Computed values

Compound, Functional, Remark, Result
reaction Mo(CH2CHCH2)Cp(CO)2* + O* → Mo(CH2CHCH2)Cp(CO)* + CO2* on Mo(321), rev-vdW-DF2, "the barrier may be too low, as DFT didn't follow the whole path", "stretched Mo-C bond length in the TS geometry (bond breaking) 3.62 angstrom; transition-state C–O distance for the bond being formed 1.58 angstrom; abs(ν_imag) at the TS, rigid slab 324 cm^-1; transition-state net Bader charge of the adsorbate -3.64 e; zero-point vibrational energy correction to the forward reaction barrier 0.00 eV"
reaction MoH2Cp2* → MoH2(Cp)* + (Cp)* on Si-terminated Mo5Si3(110), rev-vdW-DF2, the saddle has no imaginary mode on a rigid slab; DFT didn't follow the whole path, stretched Mo-C bond length in the TS geometry (bond breaking) 2.66 angstrom; transition-state net Bader charge of the adsorbate -0.29 e; zero-point vibrational energy correction to the forward reaction barrier -0.11 eV